Computed values

| compound | space group | case | functional | remark | cell volume per atom [Å^3/atom] |
|---|---|---|---|---|---|
| Na3ClBr2 | P-3m1, No. 164 | - | LDA | - | 23 |
| MgZn2S2Se | I-4m2, No. 119 | - | SOGGA | - | 21 |
| VMnGa | I4mm | -1.5% uniaxial strain along [001] | GGA-PBEsol | - | 12 |
| KGaC | P6_3/mmc, No. 194 | - | HSEsol | - | 18 |
| gamma-TiAl | - | - | MS1 | - | 16 |
| TaAuAg | P4/nmm, No. 129 | - | r²SCAN-L | - | 18 |
| CdMn4Se4Te | Cm | - | GGA-PBEsol | not the ground state | 26 |
| Si5C | P3m1, No. 156 | +0.8% biaxial strain in the (0001) plane | Tersoff (force field) | - | 17 |